First-principles data

Within HSE, Y replacing In (Y_In) in cubic indium arsenide in F-43m is found to have a nearest-neighbour distance d_NN of Y (neighbour: As), charge 0 of 2.72 Å and an off-centre displacement of the Y atom at charge 0 of 0.15 Å.